According to PBE+D3(BJ), GaBNAs (space group P-6m2) (at 1 GPa) has a unit cell dimension a of 3.287 Å, a ρ_calc of 4.380 g/cm3, a mean nearest-neighbour distance of 1.897 Å and an average of the 3 shortest interatomic distances from the As site of 1.897 Å.